Compound & Space group & System & Functional & Remark & Result \\
\hline
Sc7InN8 & Pmmm & C substituting for N (site 2 of 5), 1 in 16 & HSE06 hybrid DFT & doubtful & calculated largest eigenvalue gap in the neighborhood of the Fermi level 0.758 eV; net magnetic moment of the simulation cell (spin only) 0.000 μB; maximum local spin moment 0.000 μB \\
hexagonal GdCuGe & P6_3/mmc & (11-20)-oriented surface, 6.3 Å film & DFT (PBEsol) & - & net magnetization 2.42 μ_B/atom \\
L12 Ni3Si & - & Al atom occupying a Ni lattice site, 1 in 24 & HSE06 hybrid DFT & - & D(E) averaged from about 0.4 eV below to about 0.4 eV above EF 0.270 states/eV per atom \\
orthorhombic YCuO3 & Pnma & Ca atom occupying an Y lattice site, 1 in 8 & PET-OMat-S+D3(BJ) (machine-learned potential) & - & ΔE_sub 3.27 eV \\